Calculated properties

| Formula | Symmetry | Functional | Result |
|---|---|---|---|
| Ag2InSbS4 | Pmn21 | r2SCAN+rVV10 | hole effective mass along the b axis 0.60 m0; hole effective mass along a 1.1 m0; m<sub>h</sub>* (∥ c) 1.3 m0 |
| SrCdGe | Pnma | r2SCAN | ⟨V<sub>Bader</sub>⟩(Sr) 20.1 Å^3; ⟨V<sub>Bader</sub>⟩(Cd) 24.8 Å^3; ⟨V<sub>Bader</sub>⟩(Ge) 31.9 Å^3 |